According to HSE12, the (101) surface of Nb5VW4 (space group P4/mmm) (9.4 Å film) has a density of states within about 0.2 eV of the Fermi level of 0.588 states/eV per atom. At the GGA-PBEsol level, a neutral F vacancy (next to 1 La and 1 Mn) in LaMnF5 (space group C2/c) (28-atom cell) (remark: not the ground state; doubtful: the run may have ended in a false, metastable or unconverged electronic or spin state) shows a net spin moment of the cell of 19 μB.